{"compound": "NH2NH on Mo(321) in the presence of preadsorbed Cp (2.4 × 10¹⁴ cm⁻²)", "system": "1.67 nm² cell", "method": "rev-vdW-DF2", "remark": "this method missed its lab check on clean surfaces; the layer has a lower arrangement that the search missed", "ΔE_form (ref. NH3(g) and H2(g)) [eV]": 0.24}